{"formula": "MoPI", "sg": "P63mc", "case": "sheet, 2 layers", "xc": "PBE+D3(BJ)", "remark": "doubtful", "vacuum work function [eV]": 5.18}
{"formula": "α-Ta2C (10-10) surface", "sg": "P-3m1, no. 164", "case": "d_slab = 13.4 Å", "xc": "PBEsol", "vacuum work function [eV]": 3.72}
{"formula": "monoclinic Ru2GaP (100) surface", "sg": "P21, no. 4", "case": "d_slab = 9.5 Å", "xc": "PBE", "vacuum work function [eV]": 4.53}
{"formula": "Heusler ScCu2In (110) surface", "case": "d_slab = 6.7 Å", "xc": "PBEsol", "vacuum work function [eV]": 4.18}